First-principles data

rutile germanium dioxide (P4₂/mnm), Ag_Ge center, net spin moment: 1 μB for charge 0, 2 μB for charge -1 by DD-r2SCAN (remark: such values missed their lab check) -> FWHM at 0 K of the luminescence from electron capture by a centre of charge 0 0.67 eV, emission bandwidth at 0 K for hole capture by a center of charge -1 0.59 eV
monoclinic HfO2 (P21/c), C on O's site next to La on Hf's site, on the O site with 3 Hf neighbours at a mean 2.08 Å, net spin 1 μB at charge +2 and 2 μB at charge +1, in a metastable form at charge +1 by DD-r2SCAN (remark: it has rearranged away from the named sites; one charge is never the lowest (negative U); the host also self-traps holes; such values missed their lab check) -> emission bandwidth at 0 K for hole capture by a center of charge +1 0.51 eV